With SCAN, we obtain for titanium replacing zirconium in ZrO2 (P42/nmc, No. 137) (substituted fraction x = 1/8) (remark: doubtful: it includes the strain energy of another functional's geometry) a substitution energy of 1.55 eV.
Calculations on molybdenum replacing tungsten in WS3 (Pm-3m, No. 221) (substituted fraction x = 1/8) with PET-OMat-S (machine-learned potential) yield a substitution energy of 0.06 eV.
Calculations on Fe substituting for Ni in ThNi2B2C (I4/mmm) (1 in 10) with MACE-MPA-0 (machine-learned potential) yield a substitution energy of 0.32 eV.
With PW91, we obtain for tellurium replacing chlorine in a sheet of ordered Ge2PBr0.5Cl0.5 (substituted fraction x = 1/4) (remark: doubtful: it includes the strain energy of another functional's geometry) a substitution energy of 1.70 eV.